First-principles data

Crystal, Symmetry, System, Method, Remark, Result
CaMnAl2O6, P21/c, -, r2SCAN+U, the magnetic order is undecided, largest atomic moment 2.67 μB; magnetisation 0.36 T; lead of parallel spins over the best other order 0.0 meV per magnetic atom
wurtzite GeSi, P63mc, -, r2SCAN+rVV10, -, shear modulus 64 GPa; Young's modulus 153 GPa
LaYGa2O6, Pmc21, -, r2SCAN meta-GGA, -, density 6.71 g/cm³; energy above competing phases 37 meV/atom; cohesive energy 6.04 eV/atom
Ca5CAs2, P21/c, -, r2SCAN meta-GGA, -, density 2.96 g/cm³; energy above competing phases 143 meV/atom; cohesive energy 3.76 eV/atom
Ag5SbPON, P1, -, r2SCAN+rVV10, -, formation energy -0.40 eV per atom
Sr7Ga4TiTa4O24, R3, -, r2SCAN meta-GGA, -, volume 12.3 Å³ per atom
Cu2CdO2, P-4c2, -, r2SCAN+rVV10, -, shear modulus 11 GPa; Young's modulus 33 GPa
Li4InO2, R-3m, -, r2SCAN+rVV10, -, density 3.63 g/cm³; energy above competing phases 134 meV/atom; cohesive energy 3.70 eV/atom; states at Fermi level 0.11 per eV per atom
Al2Zr3P8O24F10, P-1, (100) surface, r2SCAN+rVV10, -, ionization potential 8.45 eV
PdPt9, P4/m, -, r2SCAN meta-GGA, -, formation energy -0.01 eV per atom
Zn3Ge3N4, P1, -, r2SCAN meta-GGA, -, volume 13.0 Å³ per atom
Ti4Cr2InSn, P-4m2, "double counting: fixed, bands: pbesol, kelvin: 600", PBEsol+DMFT at 600 K with a fixed double counting, -, "magnetic ions' share of the states at the poorer edge of the gap by DMFT, taken as 0 if there is no gap or a wide band sets it 0.00 %"